Q: What does PBEsol give for a neutral C interstitial in D023 zirconium trialuminide (I4/mmm) (supercell size: 40 atoms, chemical potential limit: Al-rich)?
A: The formation energy E_f is 1.4 eV.

Q: What does PBEsol give for a neutral H interstitial in ordered In0.5Ga0.5AlO3 (R3) (40-atom simulation cell)?
A: The calculated maximum gap around the Fermi energy is 2.815 eV and the calculated highest occupied to lowest unoccupied eigenvalue gap is 0.000 eV.

Q: What does PBE give for the (100) surface of LuTiO3Cl (C2/m) (4.8 Å film)?
A: The surface energy is 0.7 J/m².

Task: estimate the PBE result for a neutral V vacancy in C15 TaV2 (Fd-3m) (24-atom cell) (remark: doubtful: the average over energy may be far from the value at the Fermi level itself, and can even change the other way).
Answer: density of states within about 0.4 eV of the Fermi energy 1.104 states/eV per atom

Task: estimate the PET-MAD-S 1.6+D3(BJ) (machine-learned potential) result for TlGaS2 (thallium thiogallate) (P3m1).
Answer: volume per atom 24 Å^3/atom

Q: What does RPBE give for a freestanding sheet of WReMoS6?
A: The calculated bandgap is 0.0 eV.

Q: What does r2SCAN give for a neutral Ti-on-S antisite in TiS (titanium monosulphide) (P-6m2) (36-atom simulation cell)?
A: The density of states within about 0.4 eV of the Fermi energy is 0.412 states/eV per atom.

Task: estimate the PET-OMat-S (machine-learned potential) result for the (11-20) face of vanadium aluminium carbide MAX phase (7.2 Å thin film).
Answer: surface energy 2.8 J/m²